- BaCoN3 (Cmcm): DFT-r2SCAN N–N nearest-neighbor distance 1.20 Å, shortest Co–N bond length 1.81 Å, shortest Ba–N bond length 2.91 Å